Simulation summary

InGaSe3S2 [Cc] by r²SCAN+rVV10 -> formation energy -0.48 eV/atom
CrHfSbO6 [P4_2nm] by r²SCAN+U -> formation energy -2.60 eV/atom
InGa3Al4I16 [P2] by HSEsol -> formation energy -0.65 eV/atom
Pb3GeS4 [Pm] by r2SCAN -> formation energy -0.54 eV/atom
BaPd2Ge2 [I4/mmm] by r2SCAN -> formation energy -0.69 eV/atom
weberite-type Ba2U2O7 by r²SCAN+U -> formation energy -3.54 eV/atom; vs measured: Ba2U2O7 (phase not stated): formation enthalpy = -3740 kJ/mol, or -3.5239 eV/atom (298.15 K, solution calorimetry)
Si2AsP [P-6m2] by rev-vdW-DF2 -> formation energy -0.09 eV/atom
Cr2TiV2O10 [P4_2nm] by r²SCAN+U -> formation energy -2.50 eV/atom
Tc6IrSi [P-6] by r2SCAN -> formation energy -0.20 eV/atom
KCoMn2O6 [P-31m] by r²SCAN+U -> formation energy -1.81 eV/atom
SmNiB3C [I-42m] by r2SCAN -> formation energy -0.46 eV/atom
YBiV2O8 [I-4] by r2SCAN -> formation energy -2.69 eV/atom
Sn2Se3 [R-3m] by vdW-DF-cx -> formation energy -0.38 eV/atom
CuPdO3 [P-1] by r²SCAN+U -> formation energy -0.63 eV/atom
Au4Be3 [P4/mmm] by r2SCAN -> formation energy -0.10 eV/atom
ScZrNb13 [I4mm] by r2SCAN -> formation energy 0.03 eV/atom
PbSn2O6 [P321] by r2SCAN -> formation energy -1.53 eV/atom
Sc2PS [R-3m] by PBEsol -> formation energy -1.84 eV/atom
Li2BC [P-6m2] by r2SCAN -> formation energy -0.32 eV/atom
CrRu3B8 [Pmm2] by PBEsol -> formation energy -0.35 eV/atom
FeCo7 [P-6m2] by r2SCAN -> formation energy 0.05 eV/atom
CuGaGe2P4 [Pc] by r²SCAN+rVV10 -> formation energy -0.23 eV/atom
PbCdTe2 [P-42_1m] by r²SCAN+rVV10 -> formation energy -0.40 eV/atom
CsTlNi2Mo3O12 [P213] by r²SCAN+U -> formation energy -1.80 eV/atom
Ga2BiSb [I-42d] by r²SCAN+rVV10 -> formation energy -0.10 eV/atom
In4P2Te2Se [Imm2] by r²SCAN+rVV10 -> formation energy -0.42 eV/atom
KLiO2 [P6_3/mmc] by r2SCAN -> formation energy -1.31 eV/atom
CsNaCaI3Br [Pmc2_1] by r2SCAN -> formation energy -1.83 eV/atom
AlReO4 [Cmmm] by r2SCAN -> formation energy -2.35 eV/atom
Rb2Pt3S4 [Fmmm] by r2SCAN -> formation energy -0.85 eV/atom
Ti5WO13 [P-1] by HSE06 -> formation energy -2.94 eV/atom
Ca2AsSe [R-3m] by r2SCAN -> formation energy -1.63 eV/atom